Calculated properties

formula  functional  remark  thermochemical threshold energy at 0 K [eV]
CI⁻ + F dissociation channel of electron attachment to an isolated CFI molecule  ωB97M-V//ωB97X-D3(BJ)  not checked against measurements  3.28
gas-phase dissociative ionization e⁻ + TiCp(OMe)2 → TiCp(OMe)⁺ + OCH3 + 2 e⁻  ωB97M-V//ωB97X-D3(BJ)  not checked against measurements  10.28
gas-phase dissociative electron attachment e⁻ + FeCpH → FeCp⁻ + H  ωB97M-V//ωB97X-D3(BJ)  not checked against measurements  2.41
gas-phase dissociative ionization e⁻ + P(OEt)3 → P(OEt)2 + OEt⁺ (rearranged) + 2 e⁻  B2GP-PLYP-D3(BJ)//ωB97X-D3(BJ)  not checked against measurements  10.19
the gas-phase dissociative ionization e⁻ + WSCl2 → WCl2 + S⁺ + 2 e⁻  CCSD(T)//ωB97X-D3(BJ)  not checked against measurements; a large triples correction; a ground state's spin is unsure  15.81
the gas-phase dissociative ionization e⁻ + NbOCl3 → NbOCl2⁺ + Cl + 2 e⁻  PBE0-D3(BJ)//ωB97X-D3(BJ)  not checked against measurements  13.10
the gas-phase dissociative ionization e⁻ + TeMe(SH) → TeMe⁺ + SH + 2 e⁻  ωB97M-V//ωB97X-D3(BJ)  not checked against measurements  10.54
H⁻ production by DEA to gas-phase SnH2Br with SnHBr as the neutral fragment  B2GP-PLYP-D3(BJ)//ωB97X-D3(BJ)  not checked against measurements  0.96
electron-induced heterolytic cleavage SnCl2I → SnCl2⁺ + I⁻ in the gas phase  ωB97M-V//ωB97X-D3(BJ)  not checked against measurements  7.71
gas-phase dissociative ionization e⁻ + BCl3(PMe3) → BCl3⁺ + PMe3 + 2 e⁻  PBE0-D3(BJ)//ωB97X-D3(BJ)  not checked against measurements  12.64
gas-phase dissociative electron attachment e⁻ + SiMe2Et → SiMeEt⁻ + CH3  PBE0-D3(BJ)//ωB97X-D3(BJ)  not checked against measurements  2.22
Cl-atom loss on electron ionization of gaseous TaCl(OH) (products: Ta(OH)⁺ + Cl + 2 e⁻)  PBE0-D3(BJ)//ωB97X-D3(BJ)  not checked against measurements; a ground state's spin is unsure  11.99